DFT results

When TaWCr2 (110) (No. 225) (film thickness 8.6 Å) is calculated with DFT-HSE06, the calculated electronic band gap is 0.00 eV.
We ran DFT-PBEsol on Ge2Sn2SeSTe2 (Pm) and found that its calculated electronic band gap is 0.16 eV.
We ran HISS on IrRhCoNi (No. 160) and found that its calculated electronic band gap is 0.00 eV.
We ran HISS+SOC on the (001) surface of LuNbO4 (C2/m) (6.7 Å film) and found that its calculated electronic band gap is 5.74 eV.
When Nb3Mo2Co (No. 123) is calculated with DFT-HSE06, the calculated electronic band gap is 0.00 eV.
We ran HSE12s on ZnAlAsSe (11-20) (No. 160) (film thickness 4.0 Å) and found that its calculated electronic band gap is 3.31 eV.
We ran DFT-HSE06 on Pd8CuIn2 (100) (No. 12) (film thickness 6.7 Å) and found that its calculated electronic band gap is 0.00 eV.
We ran HSE12+SOC on Rb2MgClBr3 (100) (No. 71) (film thickness 5.0 Å) and found that its calculated electronic band gap is 5.20 eV.